When methylsilane adsorbed on model SiOCH: methylated a-SiO2, 2.8 Si-CH3 nm⁻², 1.4 OH nm⁻² (lateral cell area 1.45 nm², under 10 Pa of gas) is calculated with transition-state theory on ωB97M-V//r²SCAN+rVV10 (remark: not checked against measurements; one patch of a glass that a learned potential made; the slab may have a lower form), the log₁₀ of the equilibrium fractional surface coverage of the undissociated molecule at 250 °C, reactions excluded is -7.3.